[r2SCAN on r2SCAN+rVV10 geometries] Ru(0001) surface with a 1/4 ML p(2×2) oxygen adlayer in hcp hollow sites, surface Ru atom (bonded to O and 9 Ru, and to C of the adsorbate; 1.1 Å below the adsorbate-free surface's top heavy atom; one of 2 alike) beside intact adsorbed C2H2, coverage 0.99 per nm²: Bader atomic charge q(Ru) in the electronic ground state = 0.34 e, Ru Bader charge (core-hole state, incl. hole charge) = 0.00 e